Simulation summary

Task: estimate the HSEsol result for IrMn3Hf2 in R-3m (-1% biaxial strain in the (11-20) plane) (remark: not the ground state).
Answer: density of states within about 0.2 eV of the Fermi level 0.340 states/eV per atom, spin polarisation near the Fermi level 13.12 %, largest spin moment on one atom 3.643 μB, energy relative to the unstrained cell 3.262 meV/atom and mean in-plane stress, positive in tension -3.285 GPa

Q: What does HISS+SOC give for TaHf3O in Pm-3m (+3% uniaxial strain along [110])?
A: The computed band gap is 0.00 eV.

Task: estimate the r²SCAN result for NaAgCdGeSe4 in I-4 (+1% uniaxial strain along [100]) (remark: without LO-TO splitting).
Answer: highest zone-center phonon frequency 274 cm-1

Q: What does HSE give for Ir3La2Ge in R-3m?
A: The formation energy is -0.85 eV/atom.